DFT results

r2SCAN meta-GGA run on LaIn2 (Imma) finished: volume = 28.5 Å³/atom